trigonal Cd₂Pb₄Se₅Te [P3̄m1, #164], biaxially strained by +0.75% in the (0001) plane / GGA-PBEsol / energy difference ΔE with respect to the unstrained lattice: 0.748 meV per atom / half-trace of the in-plane stress tensor (compression negative): 0.587 GPa
monoclinic Y2O3 [C2/m], +0.75% uniaxial strain along [100] / SevenNet-0+D3(BJ) (machine-learned potential) / energy difference ΔE with respect to the unstrained lattice: 0.272 meV per atom / σ_uniaxial (tensile > 0): 0.829 GPa